We ran r2SCAN on cleavage through a sheet of Co on Ru sites in the (0001) plane of Ru (P63/mmc) (7.9 Co per nm² or 1 per 2 primitive cells of the plane, neutral cell, cut between atomic planes 2.13 Å apart) and found that its rigid separation energy (at a rigid opening of 0.25 Å) is 0.432 J/m², its rigid separation energy (at a rigid opening of 0.45 Å) is 1.088 J/m², its rigid separation energy (at a rigid opening of 0.57 Å) is 1.520 J/m², its rigid separation energy (at a rigid opening of 0.65 Å) is 1.809 J/m², its rigid separation energy (at a rigid opening of 0.9 Å) is 2.659 J/m² and its rigid separation energy (at a rigid opening of 1.4 Å) is 3.927 J/m². When cleavage through a sheet of Se on N sites in the (10-10) plane of AlN (P63mc) (wurtzite structure, 1.62 Se per nm² or 1 per 4 primitive cells of the plane, neutral cell, cut between atomic planes 1.79 Å apart, with Al and N outermost on both sides) is calculated with r2SCAN, the rigid separation energy (at a rigid opening of 0.25 Å) is 0.525 J/m², the rigid separation energy (at a rigid opening of 0.45 Å) is 1.284 J/m², the rigid separation energy (at a rigid opening of 0.65 Å) is 2.059 J/m², the rigid separation energy (at a rigid opening of 0.9 Å) is 2.895 J/m², the rigid separation energy (at a rigid opening of 1.4 Å) is 3.989 J/m² and the rigid separation energy (at a rigid opening of 2.2 Å) is 4.663 J/m².